Calculated properties

* rutile HfO2 [P42/mnm, #136]: DD-RSH-CAM with spin-orbit coupling offset of the lowest direct gap above the band gap calculated with DD-RSH-CAM 0.00 eV
* orthorhombic YF3 [Pnma, #62]: DD-RSH-CAM with spin-orbit coupling offset of the lowest direct gap above the band gap calculated with DD-RSH-CAM 0.00 eV
* Mg5Al6O14 [P-1, #2]: DD-RSH-CAM offset of the lowest direct gap above the band gap calculated with DD-RSH-CAM 0.01 eV
* Tl8SeSBr4 [I-4]: DD-RSH-CAM with spin-orbit coupling offset of the lowest direct gap above the band gap calculated with DD-RSH-CAM 0.08 eV
* wolframite-type GaTaO4 [P2/c]: DD-RSH-CAM with spin-orbit coupling offset of the lowest direct gap above the band gap calculated with DD-RSH-CAM 0.21 eV
* Mg7SiN6 [Ibam, #72]: DD-RSH-CAM offset of the lowest direct gap above the band gap calculated with DD-RSH-CAM 0.18 eV
* tetragonal Sr2MgTeO6: DD-RSH-CAM with spin-orbit coupling offset of the lowest direct gap above the band gap calculated with DD-RSH-CAM 0.00 eV
* SrLaZrTaO4N2 [P21, #4]: DD-RSH-CAM with spin-orbit coupling offset of the lowest direct gap above the band gap calculated with DD-RSH-CAM 0.02 eV
* BiGeAsO6 [P312, #149]: DD-RSH-CAM with spin-orbit coupling offset of the lowest direct gap above the band gap calculated with DD-RSH-CAM 0.04 eV
* CsNaCaI3Br [Cmc21, #36]: DD-RSH-CAM with spin-orbit coupling offset of the lowest direct gap above the band gap calculated with DD-RSH-CAM 0.00 eV
* MgAl2SnP4 [I-4, #82]: DD-RSH-CAM with spin-orbit coupling offset of the lowest direct gap above the band gap calculated with DD-RSH-CAM 0.03 eV
* TiNBr [P4/nmm, #129]: DD-RSH-CAM with spin-orbit coupling offset of the lowest direct gap above the band gap calculated with DD-RSH-CAM 0.00 eV
* SrAgAs [P63/mmc, #194]: DD-RSH-CAM with spin-orbit coupling offset of the lowest direct gap above the band gap calculated with DD-RSH-CAM 0.00 eV
* CaMg2AsP [P3m1, #156]: DD-RSH-CAM with spin-orbit coupling offset of the lowest direct gap above the band gap calculated with DD-RSH-CAM 0.75 eV
* LiAlO2 [P-4m2, #115]: DD-RSH-CAM offset of the lowest direct gap above the band gap calculated with DD-RSH-CAM 0.02 eV
* Li5MgZnAs3 [Cm, #8]: DD-RSH-CAM with spin-orbit coupling offset of the lowest direct gap above the band gap calculated with DD-RSH-CAM 0.24 eV